Simulation summary

m-ZrO2, As at the Zr position (AsZr), spin magnetic moments of 1 and 0 μB in charge states 0 and -1, respectively | DD-r²SCAN + one-dimensional multiphonon theory with HSE06 coupling (remark: one charge is never the lowest (negative U); the host also self-traps holes; other routes probably dominate; such values missed their lab check badly, and real capture can be far faster) | direct NMP hole capture cross section, 300 K, charge state -1: 6.4e-18 cm²
zircon-type ZrSiO4, La at the Zr position (LaZr), charge 0, spin 1/2, about C1 symmetry, nucleus: O with 1 Si at 1.64 Å and 2 Zr at 2.14 to 2.28 Å, 2.72 Å from the atom with the most spin | hybrid DFT (HSE06) (remark: the defect's images may have set the spin's place) | isotropic hyperfine parameter a for ¹⁷O: -5.08 MHz | electron–nuclear dipolar coupling constant T for ¹⁷O (A∥ = A_iso + 2T): -2.18 MHz | ¹⁷O CQ: 3.20 MHz | EFG asymmetry (Vxx − Vyy)/Vzz: 0.82 | N↑ − N↓ in the atom's Voronoi cell: 0.011 electrons | PAW-sphere s spin population of the atom: 0.001 electrons
monoclinic HfO2, complex of Si at the Hf position and La at the Hf position (SiHf–LaHf), charge 0, spin 1/2, about C1 symmetry, nucleus: O with 1 Si at 1.74 Å, 1 Hf at 2.26 Å and 1 La at 2.60 Å, 2.1 Å from the atom with the most spin | hybrid DFT (HSE06) (remark: a lower, rearranged state exists) | p contribution to the site's PAW-sphere spin magnetisation: 0.359 electrons
Pt in Fm-3m, Os on Pt's site at the coherent twin boundary on (111) | DFT (r2SCAN) (remark: this method missed its lab check; the reference site may not be converged) | change in fault energy per 1% of sites, estimated for a dilute random solid solution: -1.4 mJ/m²
beta-Ga2O3 in C2/m, Ir at the Ga position (IrGa), most favourable atomic arrangement for each defect charge | hybrid DFT (HSE06) (remark: the supercell may bias an open shell's anisotropy; not checked against measurements) | E_f(strained) − E_f(unstrained) for q = +1 at EF = E_VBM, hydrostatic ΔV/V0 = -1.5%: 46 meV | E_f(strained) − E_f(unstrained) for q = +1 at EF = E_VBM, hydrostatic ΔV/V0 = +1.5%: -43 meV | formation enthalpy change of the defect in charge state +1 with -2% equibiaxial strain in the (001) plane, Fermi energy at the valence-band edge: 87 meV | formation enthalpy change of the defect in charge state +1 with +2% equibiaxial strain in the (001) plane, Fermi energy at the valence-band edge: -1 meV | formation energy change ΔE_form at the VBM for defect charge +1 (uniaxial stress ∥ [100], -1% strain): -5 meV | formation energy change ΔE_form at the VBM for defect charge +1 (uniaxial stress ∥ [100], +1% strain): 8 meV
AlCu3 in Pmmn, unsupported nanowire of diameter 0.47 nm with its axis along [100], made, 6-atom periodic unit of composition Al2Cu4, a shorter than b | DFT (r2SCAN) | broken-bond fraction of the ideal bulk-truncated structure (bulk bonds ≤ 3.08 Å): 50 % | fraction of undercoordinated atoms in the ideal bulk-cut structure: 100 %
4H-SiC in P63mc, As on Si's site next to Be on Si's site, 4H polytype, charge 0, spin 1/2, on the hexagonal site of Si and the quasi-cubic site of Si, about C1 symmetry, nucleus: Be with 3 C at 1.81 to 1.84 Å, part of the defect, 2.26 Å from the atom with the most spin | DD-PBE0 on HSE06 geometries | isotropic hyperfine coupling constant for ⁹Be: 2.06 MHz | axial hyperfine constant (A∥ − a_iso)/2 of the ⁹Be nucleus: -1.46 MHz | quadrupole interaction constant eQV_zz/h for ⁹Be: 1.59 MHz | N↑ − N↓ in the atom's Voronoi cell: 0.057 electrons
ScAl3 in Pm-3m, K at the Al position (KAl) | DFT (r2SCAN) (remark: not checked against measurements) | dissolution energy of K with elemental bulk K and Al as reference states: 4.33 eV
elementary step SiH3Cl* → SiH3* + Cl* on the Ir-precovered (19.1 per nm²) Si-terminated IrSi(011) surface, axes b < a < c, 1.57 nm² surface supercell | harmonic transition-state theory on rev-vdW-DF2 (remark: this method missed its lab check on clean surfaces' barriers; it may split as it lands; the path may rise further; only an estimate, as no saddle converged; may be too fast, as any rise to the separated fragments isn't counted; a reactant or product has no intact minimum; further bonds break past the saddle) | log10 of the forward rate coefficient in s⁻¹ at 200 °C: 10.0 | log10 of the forward rate coefficient in s⁻¹ at 300 °C: 10.3 | log10 of the forward rate coefficient in s⁻¹ at 400 °C: 10.5
GaN(0001), with three Cl for every four top Ga atoms, etch step *GaCl2 + HCl(g) → *GaCl2-Cl + H (on 1 N), where Cl is shared with Ga and Ga (HCl splitting its H-Cl bond), 1.05 nm² cell | RPBE//r²SCAN+rVV10 (remark: not checked against measurements; a higher saddle may lie on the way; a lower path may exist; the polar slab has an unscreened field; the saddle covers only a later part of the step) | activation energy from the adsorbed state: 2.98 eV | ETS relative to the separated reactants: 3.03 eV | overall activation barrier (maximum energy increase from any state to a subsequent one): 3.03 eV
amorphous indium gallium zinc oxide with an atomic ratio of In:Ga:Zn = 3:1:2, Ga atom (bonded to 4 O; 2.58 Å from the defect) at an O vacancy holding two H (charge +2; as one H on metal and a hydroxyl; the missing O was bonded to 1 In and 2 Zn; nearest metals Zn at 1.9 Å, Zn at 2.0 Å, In at 2.1 Å, In at 3.3 Å and Ga at 3.4 Å) | DFT (r2SCAN) (remark: not checked against measurements; a learned potential made the glass; without the cell's charged background, about 0.2 eV higher per unit of positive charge; with the core hole its sign may differ) | initial-state Ga 1s binding energy relative to the average for gallium in the defect-free film: 0.04 eV | initial-state Ga 1s core-level shift (CLS) from the same atom's binding energy in the pristine structure: 0.19 eV
amorphous gallium zinc oxide with an atomic Ga:Zn ratio of 1:5, hydroxyl's O at interstitial H (charge +1) | HSE06 ΔSCF on r²SCAN geometries (remark: a learned potential made the glass; without the cell's charged background, about 0.2 eV higher per unit of positive charge; some sites include a lasting rearrangement of the glass) | O 1s ⟨ΔEb⟩ over 28 sites (zero at the mean O binding energy of the film without defects): 1.51 eV | XPS binding-energy shift of O 1s from the oxygen average in the defect-free film (lowest value among 28 sites): 0.50 eV | O 1s core-level binding energy shift relative to the O average in the defect-free film (maximum over 28 sites): 2.33 eV | average O 1s binding energy of the 5 sites bonded to 1 Ga and 2 Zn minus the average for O in the defect-free film: 2.06 eV | mean O 1s core-level binding-energy shift over the 19 sites bonded to 3 Zn (relative to the O mean in the defect-free film): 1.44 eV